With MEAM (force field), we obtain for AlN in F-43m (+4.5% uniaxial strain along [001]) a strain energy of 7.856 meV/atom and an applied uniaxial stress (σ > 0 for tension) of 5.824 GPa.
With PET-OMat-S (machine-learned potential), we obtain for RhPdO2 in R-3m (-1% uniaxial strain along [11-20]) a strain energy of 0.506 meV/atom and an applied uniaxial stress (σ > 0 for tension) of -1.289 GPa.
With GGA-PBEsol, we obtain for rhombohedral Si3Ge7 in #160 (+1% isotropic strain within the (0001) plane) a strain energy of 2.449 meV/atom and an average in-plane stress (tensile positive) of 1.759 GPa.
Calculations on CdAs2 in I4122 (-2.25% uniaxial strain along [110], other dimensions held) with GGA-PBEsol yield a strain energy of 3.091 meV/atom and an applied uniaxial stress (σ > 0 for tension) of -1.830 GPa.
With GGA-PBEsol, we obtain for Be2CdZn3Te6 in P3m1 (+4.5% shear strain between [1-100] and [11-20]) a strain energy of 4.477 meV/atom and a σ_shear of 1.184 GPa.
With r2SCAN+D3(BJ)-ATM, we obtain for B8 MgTe (+1% isotropic strain within the (0001) plane) a strain energy of 1.789 meV/atom and an average in-plane stress (tensile positive) of 1.089 GPa.
With r2SCAN meta-GGA, we obtain for tetragonal MgCdHg2Se4 in #121 (ε_[100] = -1.6%, uniaxial) a strain energy of 0.521 meV/atom and an applied uniaxial stress (σ > 0 for tension) of -0.357 GPa.
Calculations on Si2CN4 in Aea2 (+2.4% uniaxial strain along [100]) with GGA-PBEsol yield a strain energy of 3.205 meV/atom and an applied uniaxial stress (σ > 0 for tension) of 3.260 GPa.
Calculations on AuInTe2 in P1 (+1.6% biaxial strain in the (001) plane, other dimensions held) with r2SCAN meta-GGA yield a strain energy of 3.075 meV/atom and an average in-plane stress (tensile positive) of 0.905 GPa.
With MACE-MPA-0 (machine-learned potential), we obtain for NiCoO2 in R-3m (+2.4% biaxial strain in the (0001) plane) a strain energy of 7.018 meV/atom and an average in-plane stress (tensile positive) of 3.814 GPa.
With MS0, we obtain for NaGaAs in C2/m (+1.12% shear strain between [001] and [010]) a strain energy of -0.313 meV/atom and a σ_shear of 0.091 GPa.
With r2SCAN+rVV10, we obtain for paraelectric BaAl2O4 (ε_[1-100] = -0.75%, uniaxial) a strain energy of 0.295 meV/atom and an applied uniaxial stress (σ > 0 for tension) of -0.854 GPa.
With MEAM (force field), we obtain for monoclinic Co2Fe3 in #12 (-1.2% isotropic strain within the (001) plane) a strain energy of 4.319 meV/atom and an average in-plane stress (tensile positive) of -5.128 GPa.
With HSE06 hybrid DFT, we obtain for tetragonal FeCo2AlC in #123 (-2% isotropic strain within the (100) plane) (remark: doubtful: the reference from which the result counts may be unsound) a strain energy of -11.25 meV/atom and an average in-plane stress (tensile positive) of -12.27 GPa.
Calculations on chalcopyrite-type ZnSnSb2 (ε_[110] = -3%, uniaxial) with GGA-PBEsol yield a strain energy of 5.937 meV/atom and an applied uniaxial stress (σ > 0 for tension) of -2.115 GPa.
With r2SCAN+D3(BJ), we obtain for rhombohedral As2Se3 in #166 (+3.6% isotropic strain within the (0001) plane) a strain energy of 21.78 meV/atom and an average in-plane stress (tensile positive) of 4.056 GPa.